DFT results

tetragonal MgSc$_{2}$TiO in P4/mmm, lattice parameters set to MgSc$_{2}$ZrO values | TPSS | DOS within ~0.2 eV of E$_{F}$ 0.792 states/eV per atom
orthorhombic HfZrO$_{2}$Se$_{2}$ in Pmm2, pressure: 2.5 GPa | HSE06@PBE | calculated bandgap energy 1.80 eV
tetragonal Al$_{4}$P$_{3}$Bi in I-42m | PBEsol | B$_{0}$ 73 GPa
tetragonal Ta$_{4}$CoFe$_{3}$ in P4/mmm | PET-OMat-S (machine-learned potential) | Hill-averaged shear modulus G$_{H}$ 62.03 GPa | Hill-averaged Young's modulus 169.3 GPa | c$_{11}$ 293.0 GPa | c$_{12}$ 161.1 GPa | c$_{13}$ 170.4 GPa | c$_{33}$ 285.6 GPa
InNiSb in F-43m | HSE06 | DOS within ~0.2 eV of E$_{F}$ 0.264 states/eV per atom | mean Fermi velocity ⟨v$_{F}$⟩ 9.291 10⁵ m/s
monoclinic Co$_{10}$CuPd in Cm | PET-OMat-S (machine-learned potential) | softest optical mode frequency at q = 0 (negative if unstable) 96.44 1/cm
B2PSb in I-42d | HSE06 | formation enthalpy -0.03 eV atom⁻¹
orthorhombic ordered LaP$_{0.5}$As$_{0.5}$ in Imma | PET-OMat-S (machine-learned potential) | volume per atom 28.7 Å³/atom